Formula	Space group	Case	Theory	Result
orthorhombic MoRu6Co	Cmm2	-1.6% [010] uniaxial strain	r2SCAN meta-GGA	unit-cell parameter a 5.431 Å; length of lattice vector b 8.370 Å; lattice parameter c 4.685 Å; crystal density 11.87 g/cc; mean nearest-neighbour (NN) spacing 2.591 Å; smallest first-neighbour distance of ruthenium 2.580 Å
tetragonal FePdNi	I4mm	-	AM05+SOC	net magnetization 1.25 μB/atom
cubic Mn4Co8ZnIn3	Pm-3m	ε_biax = -1% in the (110) plane	HSE06 hybrid DFT	calculated band gap 0.00 eV
Cd3AlGa2Bi3Te3	Cm	Cm order with 67% unlike pairs	DFT (PBEsol)	mean atomic volume 33.0 A^3/atom
monoclinic MnCoLiAu6	Cm	-	DFT (PBEsol)	average DOS within approximately ±0.2 eV of the Fermi level 0.743 states/eV per atom; spin polarisation of the electronic states near the Fermi level -61.91 %; largest on-site spin moment 3.970 μ_B
tetragonal FePt6Ni	P4/mmm	+2% equibiaxial strain in (001), other strain components zero	WC	net magnetization 0.62 μB/atom
monoclinic TaW2Ti4Cu2	C2/m	in the unit cell of TaW2Ti4Mo2	HSE06 hybrid DFT	calculated band gap 0.00 eV
orthorhombic C2H4S2	Pna21	-	r²SCAN+D3(BJ)	mean atomic volume 13.7 A^3/atom
monoclinic MgZn3W4S16	C2	-	r2SCAN meta-GGA	mean atomic volume 21.9 A^3/atom
monoclinic Li2Ga2SiS6	Cc	-	SOGGA	calculated band gap 2.49 eV
hexagonal Pb3Si3N8	P-6	+1.6% equibiaxial strain in (0001), other strain components zero	DFT (PBEsol)	energy difference ΔE with respect to the unstrained lattice 4.694 meV atom⁻¹; mean in-plane stress σ∥ (positive = tensile) 3.547 GPa
monoclinic ReOF4	C2/c	-	rev-vdW-DF2	net magnetization 0.17 μB/atom